First-principles data

- Sr7Ru6O21 (space group R3): r2SCAN meta-GGA magnetic moment 0.12 μB/atom
- Ba3SrS4 (space group P4/mmm), (001) surface, ending in BaS over SrS and, on the other side, ending in BaS over BaS and SrS: r²SCAN+rVV10 mean E_surf 0.45 J/m^2, offset of occupied surface levels above the VB edge 0.18 eV, mean tensile surface stress averaged over in-plane directions 0.7 N/m
- 4H-SiC, vanadium at the Si position complexed with P at the C position: HSE06 hybrid DFT binding energy ((P_C–V_Si)²⁺ formed from P_C⁺ + V_Si⁺, > 0 is attractive) 0.28 eV, binding energy ((P_C–V_Si)⁺ formed from P_C⁺ + V_Si⁰, > 0 is attractive) 0.70 eV, binding energy ((P_C–V_Si)⁰ formed from P_C⁺ + V_Si⁻, > 0 is attractive) 1.15 eV
- Sr2BiV3O11 (space group P-1), missing O atom, 2i Wyckoff site with reduced coordinates (0.47, 0.66, 0.41): HSE06 hybrid DFT (remark: further charges may be stable) trap level Et − Ev (+/2+) 2.38 eV, trap depth Ec − Et (+/2+) 1.66 eV